CuSCN (copper(I) thiocyanate) (space group P6₃mc), silicon substituting for nitrogen (Si_N) | r2SCAN with HSE06 band edges | (0/+) defect level above the top of the valence band: 0.47 eV | (0/+) defect level below the bottom of the conduction band: 2.73 eV | (-/0) defect level above the top of the valence band: 1.50 eV | (-/0) defect level below the bottom of the conduction band: 1.69 eV